Computed values

According to r2SCAN+rVV10, Ge3 O8 Pb3 Zn2 [P4mm] (remark: doubtful: it includes the strain energy of another functional's geometry) has a formation energy from the elements of -1.17 eV/atom.
According to GGA-PBE, ordered W₀.₅Mo₀.₅N [P3m1] (-4.5% (0001) biaxial strain) has a lattice strain perpendicular to the (0001) planes of 2.618 %.
At the PET-OMat-S (machine-learned potential) level, La3YSc4O12 [Im-3m] shows a lowest zone-center optical phonon frequency (negative if imaginary) of -275.2 cm-1.
According to GGA-PBEsol, MgCoO2 [P3m1] (remark: not the ground state) has a magnetic moment of 0.73 μB/atom.
At the r²SCAN level, Ge1 Mo1 Si5 W2 [Cm] (+3% (001) biaxial strain) shows a distance from tungsten to the furthest atom in its first coordination sphere of 2.754 angstrom and a lattice strain perpendicular to the (001) planes of -0.991 %.
At the GGA-PBEsol level, Na1 Pb1 [Pm-3m] shows an electronic density of states near the Fermi level (within about 0.2 eV) of 0.422 states/eV per atom, a ⟨v_F⟩ of 11.85 10⁵ m/s and a total energy with respect to the P4/mmm structure of 19.45 meV atom⁻¹.
At the GGA-PBEsol level, PtNi4Ti5 [P4/mmm] (on the lattice of PtNi4Al5) shows an average nearest-neighbor distance of 2.498 angstrom and a Ti-site bond distance averaged over the first neighbor shell of 2.592 angstrom.
According to GGA-PBE, Ba2 Ca1 Cd1 Cr10 [Immm] has a magnetic moment of 0.00 μB/atom.